Computed values

At the r²SCAN level, the scandium titanium nitride ScTiN$_{2}$ (space group No. 141) shows an energy of formation of -2.0 eV per atom.
At the r2SCAN+rVV10 level, TlNbOCl$_{4}$ (space group No. 5) shows a volume of 24 Å³ per atom.